DFT results

Compound & Space group & Case & Functional & Remark & Result \\
\hline
double perovskite Ca$_{2}$FeSbO$_{6}$ & - & neutral point defect Vac$_\text{Fe}$, 40-site supercell & DD-RSH-CAM & not the ground state & calculated energy gap between occupied and unoccupied states 1.364 eV; total spin moment m$_{s}$ of the cell 12 μ_B; largest local magnetic moment (spin contribution) 4.401 μ_B \\
AgTlSnF$_{6}$ & P312, no. 149 & neutral point defect Li$_\text{i}$, 27-site supercell & AM05 & - & calculated max. energy gap near E$_{F}$ 2.107 eV; calculated energy gap between occupied and unoccupied states 0.192 eV \\
MgBe$_{2}$Te$_{3}$ & Cc, no. 9 & - & r2SCAN+D3(BJ) & - & formation energy per atom -0.60 eV/atom \\
4H-zinc sulphide & - & point defect Ni$_\text{Zn}$ (site 2 of 2), sublattice concentration 1/16 & r2SCAN+rVV10 & - & total spin moment m$_{s}$ of the cell 2 μ_B; largest local magnetic moment (spin contribution) 1.369 μ_B \\
Sr2SnGe2 & P4/mbm & neutral Sn vacancy, 30-atom cell, from the pure elements & r2SCAN+SOC & doubtful: it includes the strain energy of another functional's geometry & E$_{form}$ 1.29 eV \\
Li2O & Pnma & (010) surface, 9.3 Å film & PET-OMAD-S (machine-learned potential) & - & surface energy σ 0.82 J/m² \\
SrBi2O4 & C2/m & Pd substituting for Bi (site 2 of 2), 25% Pd & DFT-r2SCAN & - & total spin moment m$_{s}$ of the cell 1 μ_B; largest local magnetic moment (spin contribution) 0.376 μ_B \\
ordered Sn$_{0.5}$Ge$_{0.5}$Sb$_{2}$Te$_{4}$ & Pm, no. 6 & 2D slab, 1 layer thick & rVV10 & - & cleavage energy 0.46 J/m² \\
MgLaAgIn & F-43m, no. 216 & - & HSE03+SOC & - & D(E) averaged from about 0.2 eV below to about 0.2 eV above E$_{F}$ 0.381 states/eV per atom; average band velocity magnitude at E$_{F}$ 7.149 10⁵ m/s \\
TiCo$_{2}$Se$_{3}$ & P2$_{1}$/m, no. 11 & 2D slab, 1 layer thick & DFT-HSE06 & doubtful & calculated energy gap 0.53 eV \\
HfTiPt$_{3}$Ni$_{3}$ & Fmmm, no. 69 & - & MACE-MPA-0 (machine-learned potential) & - & transverse wave speed c$_{T}$ in a polycrystalline solid 2.714 km s⁻¹; elastic Debye temperature θ$_{D}$ 372.6 K \\
SnGe$_{5}$SeTe$_{5}$ & P1, no. 1 & point defect Au$_\text{Ge}$ (site 4 of 5), sublattice concentration 1/10 & DFT-HSE06 & doubtful: this method may have relaxed the cell to another structure than the given one & calculated max. energy gap near E$_{F}$ 0.667 eV \\